First-principles data

r²SCAN with HSE06 band edges run on MgBeSe2 in I-42d, #122, N_{Se}, defect formation energy minimized over growth conditions (remark: further charges may be stable) finished: formation energy at the VBM for charge state +1 = 2.96 eV, formation energy at the VBM for charge state 0 = 2.78 eV, formation energy at the VBM for charge state -1 = 3.65 eV
DFT-r2SCAN run on Sr3Y(BO3)3 in R-3, (31-42) surface, ending in O over O, O and BO finished: energy of filled surface states above the top of the valence band = 1.65 eV, energy of the lowest unoccupied surface state below the CBM = 1.24 eV, average surface stress (fxx + fyy)/2 (positive in tension) = 0.0 N/m
r²SCAN with HSE06 band edges run on CuGa2AsS2 in I-4m2, O on As's site finished: transition level (-/+) above Ev = 0.51 eV, transition level (-/+) below Ec = 0.66 eV
r²SCAN with HSE06 band edges run on La3AlO6 in Cmc21, Al on La's site, site 8b at 0.19 0.39 0.04, in the growth that favours it most finished: defect formation energy E^f for a mid-gap Fermi level = 2.61 eV
DFT-r2SCAN run on Ba3SiO5 (101) in I4/mcm, #140, half a layer of O termination above O and Ba, from the bulk band edges finished: valence band maximum below the vacuum level = 4.37 eV
DFT-r2SCAN run on IrSb2 (100) in P2_1/c, #14, Sb termination above Ir finished: vertical relaxation of surface antimony (negative towards the centre of the slab) = -0.01 Å
DFT-r2SCAN run on Cr2AlC MAX phase, dilute Nb solute (remark: it replaces Cr; with a chemical potential of -0.06 eV for the replaced atom) finished: ΔH_sol (elemental solute reference) = -0.31 eV
RPA+ on r²SCAN's orbitals run on LaAlO3, migration of the Cu interstitial, rhombohedral, 1+ charge state (remark: this method missed its lab check) finished: ΔEm for three-dimensional migration = 1.19 eV
DFT-HSE06 run on SiP in P-3m1 finished: calculated Eg (monolayer) = 2.41 eV
DFT-HSE06 run on BN in F-43m, Si on B's site (remark: shallow levels aren't counted) finished: highest charge state in which the defect is stable = 1 e, min. stable charge state = -1 e
DFT-r2SCAN run on TbCuS2 (001) in P2_1/c, #14, half a layer of S termination above Cu, from the bulk band edges (remark: 4f levels left out) finished: conduction band minimum below the vacuum level = 3.93 eV
DFT-HSE06 run on bixbyite In2O3 in Ia-3, Ga on In's site next to interstitial F (remark: Ga_In–F_i(+2) can rearrange into a lower defect; Ga_In–F_i can rearrange into a lower defect; another spin is within 0.1 eV) finished: net spin magnetic moment ms at defect charge +2 = 3 μ_B
DFT-r2SCAN run on arsenopyrite-type RhP2 (100) in P2_1/c, #14, P termination above Rh finished: surface formation energy = 1.18 J/m^2
DFT-HSE06 run on Ba3(AsO4)2 in R-3m, #166, V_{As} (remark: further charges may be stable) finished: transition level (5-/3-) above Ev = 4.50 eV, transition level (5-/3-) below Ec = 1.78 eV
r²SCAN with HSE06 band edges run on Sr3GeO5 in P4/ncc, #130 finished: p-type limit of EF − EV = 0.85 eV, n-type pinning energy below the conduction band minimum = 0.74 eV
DFT-HSE06 run on ferroelectric orthorhombic HfO2, nearest-neighbor Zr_{Hf}–V_{O} pair finished: binding energy (energy cost of separating the pair) for Fermi level at the host's own trapped hole's level = 0.01 eV, binding energy (energy cost of separating the pair) for Fermi energy at mid-gap = 0.01 eV, binding energy (energy cost of separating the pair) for Fermi energy at the conduction band edge = -0.11 eV, binding energy (energy cost of separating the pair) for neutral defects = 0.09 eV
DFT-r2SCAN run on SrIrIn4 (101) in Pmma, #51, half a layer of In termination above Sr finished: WF = 3.54 eV
r²SCAN+rVV10 run on Rb2AgTaS4 in Fddd, #70, V_{Rb}[0], Rb-rich conditions finished: ΔEf = 4.10 eV
DFT-r2SCAN run on Y5Si0.75Ga2.25 in P63/mcm, random alloy finished: ΔHf = -0.65 eV per atom
DFT-r2SCAN run on Sr(Bi0.25Sb0.75)2O6 in P-31m, #162, random alloy finished: mean nearest-neighbor Bi–O bond distance = 2.10 Å, mean nearest-neighbor Sb–O bond distance = 2.00 Å
r²SCAN+U+rVV10 run on Cs3TiCl6 (111) in C2/c, #15, Cs termination above Cs and Cl, from the bulk band edges finished: valence band maximum below the vacuum level = 4.26 eV
PBE0 run on α-quartz SiO2 in P3221, Mg on Si's site next to Mg on Si's site (remark: Mg_Si–Mg_Si(-4) may not be converged; Mg_Si–Mg_Si can rearrange into a lower defect) finished: binding energy (energy cost of separating the pair) for (Mg_{Si}-Mg_{Si})[4-] from Mg_{Si}[2-] + Mg_{Si}[2-] = -2.75 eV
r²SCAN+rVV10 with HSE06 band edges run on Ba2AsSe3Br in Pnma, #62, Se_{As}, defect formation energy minimized over growth conditions (remark: further charges may be stable) finished: defect formation energy E^f for a mid-gap Fermi level = 1.00 eV
r²SCAN+rVV10 with HSE06 band edges run on rhombohedral BiI3, Bi_{i} (remark: further charges may be stable) finished: transition level (-/3+) above Ev = 1.80 eV, transition level (-/3+) below Ec = 1.28 eV
r²SCAN with HSE06 band edges run on SrCuScS3 in Cmcm, #63, Mg_{Sc}, defect formation energy minimized over growth conditions finished: defect formation energy E^f for a mid-gap Fermi level = 0.00 eV
r²SCAN+rVV10 run on CrTiSe4 in P2/m, #10 finished: calculated Eg (monolayer) = 0.00 eV
DFT-r2SCAN run on ScC (001) in Pnma, #62, Sc termination above 2 C, Sc and Sc finished: surface formation energy = 2.00 J/m^2
DFT-r2SCAN run on Ag3SnP7 (010) in P2_1/m, #11, AgSnP termination above Ag and, on the other side, Ag termination above 2 P finished: surface energy averaged over both terminations = 0.80 J/m^2, energy of the lowest unoccupied surface state below the CBM = 0.43 eV, azimuthally averaged mean surface stress (tensile > 0) = 0.0 N/m
r²SCAN+U run on NdFeO3 (001) in Pnma, #62, 2 O termination above O finished: vertical relaxation of surface oxygen (negative towards the centre of the slab) = -0.24 Å
DFT-r2SCAN run on BaMn3(PO4)3 in Imma, (010) surface, ending in half a plane of O over half a plane of BaPO2, half a plane of O and MnO2 finished: surface formation energy = 0.61 J/m^2
r²SCAN with HSE06 band edges run on Ti2Pd2AlSb in I-42d, C on Sb's site finished: number of unpaired electrons per defect of charge 0 = 1, number of unpaired electrons per defect of charge -1 = 0.00
DD-RSH-CAM run on KNaNdTaO5 in P4/nmm, #129, F_{O}, Wyckoff 8j, x = 0.02, y = 0.02, z = 0.67 (remark: further charges may be stable; 4f levels left out) finished: donor level (0/+) above Ev = 6.11 eV, donor level (0/+) below Ec = 0.71 eV, acceptor level (-/0) above Ev = 6.40 eV, acceptor level (-/0) below Ec = 0.41 eV